Crystal & System & Functional & Remark & Energy of the transition state relative to the neutral dangling bond alone and H2S in the gas [eV] \\
\hline
near-interface Ga dangling bond backed by three N, SiO$_2$ on the polar faces of GaN & 0.7 Å into the GaN from interface 1, the Ga face, (0001), of GaN against SiO2, total charge 0, reaction: among the atoms of Ga• + H2S, a step that breaks Ga-O, Ga-O and S-H and forms Ga-H and Ga-S & HISS & one path at one site in one model; a more direct path may be much lower; the top is that of the reactants' approach, before the bond breaks; more than one step, with one saddle converged; not checked against measurements & 1.42 \\
Si dangling bond (Ge, O, Si back bonds) near the interface in HfO$_2$/SiO$_2$/Si$_{0.5}$Ge$_{0.5}$(001) strained to match Si & 0.7 Å into the Si0.5Ge0.5 from interface 1, the upper (001) face of Si0.5Ge0.5 against SiO2, total charge 0, reaction: among the atoms of Si• + H2S, a step that breaks Ge-Si, Hf-S and S-H and forms Si-H and Si-S & hybrid DFT (HSE06) & one path at one site in one model; a more direct path may be much lower; not checked against measurements & 1.22 \\